r2SCAN predicts that the (001) surface of rock-salt TiN (Fm-3m) (12.6 Å film) has a density of states within about 0.2 eV of the Fermi energy of 0.343 states/eV per atom.
WC predicts that hcp Y has a density of states within about 0.2 eV of the Fermi energy of 1.942 states/eV per atom and an average Fermi velocity of 2.592 10⁵ m/s.